DFT results

Formula & Case & Method & Remark & Result \\
\hline
amorphous 10:1:1 indium-gallium-zinc oxide & O atom (bonded to 3 In and 1 Zn; 2.89 Å from the defect) at interstitial H (charge -1; as a hydroxyl; nearest metals In at 2.5 Å, In at 2.6 Å, In at 2.7 Å, In at 2.7 Å and In at 3.0 Å) & DFT (r2SCAN) & such values missed their lab check; a learned potential made the glass; it may ionize in a larger cell; metals trap two of the electrons, and in HSE06 such forms are almost never as stable as charge +1; includes a lasting rearrangement of the glass & nuclear quadrupole coupling constant C_Q of ¹⁷O 3.40 MHz; electric field gradient asymmetry parameter 0.46 \\
amorphous 1:4:1 indium-gallium-zinc oxide & O atom (bonded to 1 In and 2 Ga at 1.83 to 2.08 Å), pristine, quenched model 7 & HSE06 on r²SCAN geometries & such values missed their lab check; a learned potential made the glass & nuclear quadrupole coupling constant C_Q of ¹⁷O 5.30 MHz \\
amorphous In-Ga-Zn oxide (In:Ga:Zn = 2:1:3) & O atom (bonded to 1 In, 1 Ga and 1 Zn at 1.92 to 2.13 Å), defect-free, quenched sample 5 & HSE06 on r²SCAN geometries & such values missed their lab check; a learned potential made the glass & nuclear quadrupole coupling constant C_Q of ¹⁷O 4.48 MHz \\
amorphous In-Ga-Zn oxide (In:Ga:Zn = 2:3:1) & O atom (bonded to 1 In and 2 Ga; 3.48 Å from the defect) at interstitial H (charge -1; as a hydroxyl; nearest metals Ga at 2.3 Å, Zn at 2.5 Å, In at 2.6 Å, Ga at 3.1 Å and In at 3.1 Å) & HSE06 on r²SCAN geometries & such values missed their lab check; a learned potential made the glass; metals trap two of the electrons, and in HSE06 such forms are almost never as stable as charge +1; includes a lasting rearrangement of the glass & nuclear quadrupole coupling constant C_Q of ¹⁷O 5.39 MHz \\
In-Ga-O in the amorphous phase (In:Ga at. ratio 3:1) & O atom (bonded to 3 In and 1 Ga at 1.86 to 2.39 Å), pristine, quenched model 7 & HSE06 on r²SCAN geometries & such values missed their lab check; a learned potential made the glass & nuclear quadrupole coupling constant C_Q of ¹⁷O -4.13 MHz \\
In-Zn-O in the amorphous phase (In:Zn at. ratio 1:3) & O atom (of a hydroxyl; neighbours Zn at 2.04 Å (which has 4 O), Zn at 2.05 Å (4 O), In at 2.21 Å (6 O); H at 1.005 Å; 1.01 Å from the defect) at interstitial H (charge +1; as a hydroxyl; nearest metals Zn at 2.3 Å, Zn at 2.4 Å, In at 2.7 Å, Zn at 2.9 Å and Zn at 3.2 Å) & LAK on r²SCAN geometries & such values missed their lab check; a learned potential made the glass; includes a lasting rearrangement of the glass & nuclear quadrupole coupling constant C_Q of ¹⁷O -4.11 MHz; electric field gradient asymmetry parameter 0.41 \\
amorphous In-Ga-Zn oxide (In:Ga:Zn = 1:3:6) & O atom (bonded to 1 Ga and 3 Zn; 2.42 Å from the defect) at interstitial H (charge +1; as a hydroxyl; nearest metals Zn at 2.3 Å, Zn at 2.4 Å, Ga at 2.5 Å, Zn at 2.6 Å and Ga at 2.7 Å) & DFT (r2SCAN) & such values missed their lab check; a learned potential made the glass; the sign means little, as η is near 1 & nuclear quadrupole coupling constant C_Q of ¹⁷O 2.73 MHz; electric field gradient asymmetry parameter 0.91 \\
In-Ga-O in the amorphous phase (In:Ga at. ratio 1:1) & O atom (bonded to 2 In and 1 Ga at 1.97 to 2.06 Å), pristine, quenched model 5 & DFT (r2SCAN) & such values missed their lab check; a learned potential made the glass & nuclear quadrupole coupling constant C_Q of ¹⁷O 4.11 MHz; electric field gradient asymmetry parameter 0.71 \\
amorphous Ga-Zn oxide (Ga:Zn = 1:1) & O atom (bonded to 2 Ga and 1 Zn; 3.81 Å from the defect) at interstitial H (charge +1; as a hydroxyl; nearest metals Zn at 2.4 Å, Zn at 2.5 Å, Zn at 2.5 Å, Ga at 3.0 Å and Zn at 3.0 Å) & DFT (r2SCAN) & such values missed their lab check; a learned potential made the glass & nuclear quadrupole coupling constant C_Q of ¹⁷O 5.02 MHz; electric field gradient asymmetry parameter 0.62 \\
amorphous In-Ga oxide (In:Ga = 1:5) & O atom (bonded to 2 Ga at 1.77 to 1.79 Å), defect-free, quenched sample 6 & DFT (r2SCAN) & such values missed their lab check; a learned potential made the glass & nuclear quadrupole coupling constant C_Q of ¹⁷O -4.50 MHz; electric field gradient asymmetry parameter 0.81 \\
amorphous 5:1:6 indium-gallium-zinc oxide & O atom (bonded to 3 In and 1 Zn; 3.11 Å from the defect) at interstitial H (charge -1; as H on metal; nearest metals Zn at 1.7 Å, In at 1.9 Å, Zn at 2.2 Å, Zn at 3.3 Å and In at 3.5 Å) & DFT (r2SCAN) & such values missed their lab check; a learned potential made the glass; usually not the lowest form at this charge; the sign means little, as η is near 1 & nuclear quadrupole coupling constant C_Q of ¹⁷O -1.63 MHz; electric field gradient asymmetry parameter 0.92 \\
In-Zn-O in the amorphous phase (In:Zn at. ratio 1:5) & O atom (bonded to 2 In and 2 Zn at 1.90 to 2.18 Å), pristine, quenched model 5 & DFT (r2SCAN) & such values missed their lab check; a learned potential made the glass & nuclear quadrupole coupling constant C_Q of ¹⁷O -2.56 MHz; electric field gradient asymmetry parameter 0.45 \\